Computed values

the gas-phase reaction PbEt → Pb + Et
functional: PBE0-D3(BJ)
d(Pb-C) to the leaving ligand in the reactant: 2.290 Å
Wiberg-Mayer bond order to the leaving group (total): 0.94
relaxed stretching force constant of the bond being broken: 148 N/m
Bader charge of the leaving ligand in the reactant: -0.38 e
electronic bond dissociation energy without fragment relaxation: 215 kJ/mol